{"formula": "TaN", "sg": "P-6m2", "case": "decohesion at a (10-10) layer of molybdenum atoms substituting for tantalum, WC-type, 1/4 Mo per primitive surface cell (2.95 per nm²), neutral, cleavage plane between layers spaced 1.70 Å, one side N-terminated, the other Ta-terminated", "xc": "PBEsol on rescaled r²SCAN geometries", "remark": "not checked against measurements; may be of another magnetic state; the clean faces are a reconstruction, which may need heat to form", "E_seg per Mo atom (bulk → relaxed cleavage surface, negative values weaken cohesion) [eV]": 0.01, "relative change in relaxed work of separation with respect to the pure crystal [%]": 0.1, "relaxed cleavage energy (sum over both faces) [J/m^2]": 4.20}